DFT results

Pd2BaSi4 in I4/mmm, tetragonal | r2SCAN | bare intraband plasma frequency ħω_p: 4.08 eV | minimum Drude plasma frequency over polarization directions: 3.58 eV | lowest volume plasmon energy Ep: 12.60 eV | Q_LSP (−ε′/ε″) at 633 nm: 0.64 | absorptance averaged over the solar spectrum in the opaque limit: 38 % | visible transmittance T_vis at a film thickness of 10 nm: 35 %
Cr5MoSi2 in P-4m2, tetragonal | r2SCAN | bare intraband plasma frequency ħω_p: 4.28 eV | lowest volume plasmon energy Ep: 22.05 eV | absorptance averaged over the solar spectrum in the opaque limit: 39 % | visible transmittance T_vis at a film thickness of 10 nm: 13 % | absorptive part ε2 of the interband dielectric function averaged from 800 to 2500 nm: 37
W2V3Si3 in Ibam, orthorhombic | r2SCAN | bare intraband plasma frequency ħω_p: 2.51 eV | minimum Drude plasma frequency over polarization directions: 2.30 eV | lowest volume plasmon energy Ep: 22.21 eV | absorptance averaged over the solar spectrum in the opaque limit: 41 % | visible transmittance T_vis at a film thickness of 10 nm: 19 % | spectral extent of optical hyperbolicity: 0.00 eV
Al5Ni6Ti in Immm, orthorhombic | r2SCAN | bare intraband plasma frequency ħω_p: 4.22 eV | minimum Drude plasma frequency over polarization directions: 3.44 eV | lowest volume plasmon energy Ep: 17.36 eV | Q_LSP (−ε′/ε″) at 633 nm: 0.03 | absorptance averaged over the solar spectrum in the opaque limit: 43 % | visible transmittance T_vis at a film thickness of 10 nm: 30 %
Zn3Ag2Ca2 in C2/m, monoclinic | r2SCAN | bare intraband plasma frequency ħω_p: 5.29 eV | minimum Drude plasma frequency over polarization directions: 4.27 eV | lowest volume plasmon energy Ep: 10.38 eV | Q_LSP (−ε′/ε″) at 633 nm: 1.3 | absorptance averaged over the solar spectrum in the opaque limit: 24 % | visible transmittance T_vis at a film thickness of 10 nm: 35 %
YMgPdZn in F-43m | r2SCAN | bare intraband plasma frequency ħω_p: 5.79 eV | lowest volume plasmon energy Ep: 2.49 eV | width of the transparent region above the plasmon frequency: 0.00 eV | Q_LSP (−ε′/ε″) at 633 nm: 1.4 | absorptance averaged over the solar spectrum in the opaque limit: 32 % | visible transmittance T_vis at a film thickness of 10 nm: 62 %
Ca3ZnIn in Cmcm | r2SCAN | bare intraband plasma frequency ħω_p: 3.65 eV | lowest volume plasmon energy Ep: 10.56 eV | Q_LSP (−ε′/ε″) at 633 nm: 1.3 | absorptance averaged over the solar spectrum in the opaque limit: 33 % | visible transmittance T_vis at a film thickness of 10 nm: 49 % | spectral extent of optical hyperbolicity: 0.00 eV
Sn12MgLa4 in Im-3m, cubic | r2SCAN | bare intraband plasma frequency ħω_p: 4.16 eV | lowest volume plasmon energy Ep: 13.16 eV | Q_LSP (−ε′/ε″) at 633 nm: 0.56 | absorptance averaged over the solar spectrum in the opaque limit: 27 % | visible transmittance T_vis at a film thickness of 10 nm: 19 % | absorptive part ε2 of the interband dielectric function averaged from 800 to 2500 nm: 70
In5Au2Y4 in P2/m, monoclinic | r2SCAN | bare intraband plasma frequency ħω_p: 4.10 eV | minimum Drude plasma frequency over polarization directions: 3.21 eV | lowest volume plasmon energy Ep: 12.65 eV | Q_LSP (−ε′/ε″) at 633 nm: 0.11 | absorptance averaged over the solar spectrum in the opaque limit: 39 % | visible transmittance T_vis at a film thickness of 10 nm: 27 %
Ga3Ti in I4/mmm, tetragonal | r2SCAN | bare intraband plasma frequency ħω_p: 4.30 eV | minimum Drude plasma frequency over polarization directions: 3.13 eV | lowest volume plasmon energy Ep: 15.25 eV | absorptance averaged over the solar spectrum in the opaque limit: 43 % | visible transmittance T_vis at a film thickness of 10 nm: 13 % | spectral extent of optical hyperbolicity: 0.00 eV
RhSi4 in P3_121, trigonal | r2SCAN | bare intraband plasma frequency ħω_p: 2.28 eV | minimum Drude plasma frequency over polarization directions: 2.19 eV | lowest volume plasmon energy Ep: 19.91 eV | absorptance averaged over the solar spectrum in the opaque limit: 48 % | visible transmittance T_vis at a film thickness of 10 nm: 15 % | spectral extent of optical hyperbolicity: 0.00 eV
LaMgCu2Zn in I-4m2 | r2SCAN | bare intraband plasma frequency ħω_p: 5.51 eV | minimum Drude plasma frequency over polarization directions: 5.40 eV | lowest volume plasmon energy Ep: 11.61 eV | Q_LSP (−ε′/ε″) at 633 nm: 0.53 | absorptance averaged over the solar spectrum in the opaque limit: 30 % | visible transmittance T_vis at a film thickness of 10 nm: 32 %
La10Bi3Te3 in P-62m | r²SCAN+rVV10 | bare intraband plasma frequency ħω_p: 2.65 eV | minimum Drude plasma frequency over polarization directions: 2.10 eV | lowest volume plasmon energy Ep: 11.01 eV | Q_LSP (−ε′/ε″) at 633 nm: 0.05 | absorptance averaged over the solar spectrum in the opaque limit: 52 % | visible transmittance T_vis at a film thickness of 10 nm: 51 %
Mo3Ta2Ti2 in C2/m, monoclinic | r2SCAN | bare intraband plasma frequency ħω_p: 4.36 eV | minimum Drude plasma frequency over polarization directions: 3.92 eV | lowest volume plasmon energy Ep: 10.55 eV | Q_LSP (−ε′/ε″) at 633 nm: 0.11 | absorptance averaged over the solar spectrum in the opaque limit: 36 % | visible transmittance T_vis at a film thickness of 10 nm: 19 %
Cu2PtPd in P4/mmm, tetragonal | r2SCAN | bare intraband plasma frequency ħω_p: 5.99 eV | minimum Drude plasma frequency over polarization directions: 5.60 eV | Q_LSP (−ε′/ε″) at 633 nm: 0.36 | absorptance averaged over the solar spectrum in the opaque limit: 34 % | visible transmittance T_vis at a film thickness of 10 nm: 24 % | spectral extent of optical hyperbolicity: 0.00 eV
La2Ca2Sb2N in I4/mmm, tetragonal | r²SCAN+rVV10 | bare intraband plasma frequency ħω_p: 2.67 eV | minimum Drude plasma frequency over polarization directions: 1.66 eV | lowest volume plasmon energy Ep: 10.90 eV | absorptance averaged over the solar spectrum in the opaque limit: 67 % | visible transmittance T_vis at a film thickness of 10 nm: 45 % | spectral extent of optical hyperbolicity: 0.14 eV
Pt2MgScSr in I-4m2, tetragonal | r2SCAN | bare intraband plasma frequency ħω_p: 3.73 eV | minimum Drude plasma frequency over polarization directions: 3.27 eV | lowest volume plasmon energy Ep: 8.16 eV | Q_LSP (−ε′/ε″) at 633 nm: 0.11 | absorptance averaged over the solar spectrum in the opaque limit: 48 % | visible transmittance T_vis at a film thickness of 10 nm: 37 %
IrZr2Sc in Immm, orthorhombic | r2SCAN | bare intraband plasma frequency ħω_p: 4.33 eV | minimum Drude plasma frequency over polarization directions: 3.38 eV | lowest volume plasmon energy Ep: 15.09 eV | absorptance averaged over the solar spectrum in the opaque limit: 41 % | visible transmittance T_vis at a film thickness of 10 nm: 20 % | spectral extent of optical hyperbolicity: 0.00 eV
ZnNi2As in P2_1/c, monoclinic | r2SCAN | bare intraband plasma frequency ħω_p: 3.08 eV | minimum Drude plasma frequency over polarization directions: 2.74 eV | lowest volume plasmon energy Ep: 18.32 eV | Q_LSP (−ε′/ε″) at 633 nm: 0.01 | absorptance averaged over the solar spectrum in the opaque limit: 44 % | visible transmittance T_vis at a film thickness of 10 nm: 26 %
Au6PdMg in P-6m2, hexagonal | r2SCAN | bare intraband plasma frequency ħω_p: 6.50 eV | minimum Drude plasma frequency over polarization directions: 6.24 eV | Q_LSP (−ε′/ε″) at 633 nm: 0.94 | absorptance averaged over the solar spectrum in the opaque limit: 27 % | visible transmittance T_vis at a film thickness of 10 nm: 35 % | spectral extent of optical hyperbolicity: 0.00 eV
Al2GaPd5 in Pbam, orthorhombic | r2SCAN | bare intraband plasma frequency ħω_p: 3.82 eV | minimum Drude plasma frequency over polarization directions: 3.63 eV | lowest volume plasmon energy Ep: 17.05 eV | Q_LSP (−ε′/ε″) at 633 nm: 0.41 | absorptance averaged over the solar spectrum in the opaque limit: 37 % | visible transmittance T_vis at a film thickness of 10 nm: 27 %
CoMn3Ta4 in Pmmm, orthorhombic | r2SCAN | bare intraband plasma frequency ħω_p: 4.05 eV | minimum Drude plasma frequency over polarization directions: 3.66 eV | lowest volume plasmon energy Ep: 22.19 eV | absorptance averaged over the solar spectrum in the opaque limit: 44 % | visible transmittance T_vis at a film thickness of 10 nm: 12 % | spectral extent of optical hyperbolicity: 0.00 eV
Al2Au2MgBa in P-3m1, trigonal | r2SCAN | bare intraband plasma frequency ħω_p: 5.03 eV | minimum Drude plasma frequency over polarization directions: 1.10 eV | lowest volume plasmon energy Ep: 8.22 eV | Q_LSP (−ε′/ε″) at 633 nm: 0.14 | absorptance averaged over the solar spectrum in the opaque limit: 39 % | visible transmittance T_vis at a film thickness of 10 nm: 29 %
AlTi2B2 in P4/mbm, tetragonal | r2SCAN | bare intraband plasma frequency ħω_p: 2.90 eV | minimum Drude plasma frequency over polarization directions: 2.18 eV | lowest volume plasmon energy Ep: 20.11 eV | absorptance averaged over the solar spectrum in the opaque limit: 48 % | visible transmittance T_vis at a film thickness of 10 nm: 20 % | spectral extent of optical hyperbolicity: 0.00 eV
SnPd5Y6 in Cmmm, orthorhombic | r2SCAN | bare intraband plasma frequency ħω_p: 3.75 eV | minimum Drude plasma frequency over polarization directions: 3.62 eV | lowest volume plasmon energy Ep: 11.27 eV | Q_LSP (−ε′/ε″) at 633 nm: 0.26 | absorptance averaged over the solar spectrum in the opaque limit: 42 % | visible transmittance T_vis at a film thickness of 10 nm: 47 %
IrNiZrSc in F-43m, cubic | r2SCAN | bare intraband plasma frequency ħω_p: 3.59 eV | lowest volume plasmon energy Ep: 13.42 eV | Q_LSP (−ε′/ε″) at 633 nm: 0.11 | absorptance averaged over the solar spectrum in the opaque limit: 44 % | visible transmittance T_vis at a film thickness of 10 nm: 40 % | absorptive part ε2 of the interband dielectric function averaged from 800 to 2500 nm: 41
MoW2Ta3 in Cmmm, orthorhombic | r2SCAN | bare intraband plasma frequency ħω_p: 7.48 eV | minimum Drude plasma frequency over polarization directions: 7.18 eV | lowest volume plasmon energy Ep: 15.05 eV | Q_LSP (−ε′/ε″) at 633 nm: 0.21 | absorptance averaged over the solar spectrum in the opaque limit: 35 % | visible transmittance T_vis at a film thickness of 10 nm: 28 %
Bi5Y4Ca in Immm, orthorhombic | r²SCAN+rVV10 | bare intraband plasma frequency ħω_p: 2.59 eV | minimum Drude plasma frequency over polarization directions: 2.12 eV | lowest volume plasmon energy Ep: 14.49 eV | absorptance averaged over the solar spectrum in the opaque limit: 60 % | visible transmittance T_vis at a film thickness of 10 nm: 45 % | spectral extent of optical hyperbolicity: 0.00 eV
BaCuIn3 in I4mm | r2SCAN | bare intraband plasma frequency ħω_p: 5.35 eV | minimum Drude plasma frequency over polarization directions: 4.82 eV | lowest volume plasmon energy Ep: 10.73 eV | Q_LSP (−ε′/ε″) at 633 nm: 0.37 | absorptance averaged over the solar spectrum in the opaque limit: 38 % | visible transmittance T_vis at a film thickness of 10 nm: 28 %
Zn2Mg10Sr in Fmmm, orthorhombic | r2SCAN | bare intraband plasma frequency ħω_p: 4.82 eV | minimum Drude plasma frequency over polarization directions: 4.32 eV | lowest volume plasmon energy Ep: 10.77 eV | Q_LSP (−ε′/ε″) at 633 nm: 1.5 | absorptance averaged over the solar spectrum in the opaque limit: 18 % | visible transmittance T_vis at a film thickness of 10 nm: 22 %
SrPd2ZnGa in I-4m2 | r2SCAN | bare intraband plasma frequency ħω_p: 5.53 eV | minimum Drude plasma frequency over polarization directions: 4.12 eV | lowest volume plasmon energy Ep: 11.76 eV | Q_LSP (−ε′/ε″) at 633 nm: 1.2 | absorptance averaged over the solar spectrum in the opaque limit: 30 % | visible transmittance T_vis at a film thickness of 10 nm: 40 %
AlGa4In2 in Cmmm, orthorhombic | r2SCAN | bare intraband plasma frequency ħω_p: 9.55 eV | minimum Drude plasma frequency over polarization directions: 8.57 eV | lowest volume plasmon energy Ep: 12.84 eV | Q_LSP (−ε′/ε″) at 633 nm: 3.3 | absorptance averaged over the solar spectrum in the opaque limit: 8 % | visible transmittance T_vis at a film thickness of 10 nm: 10 %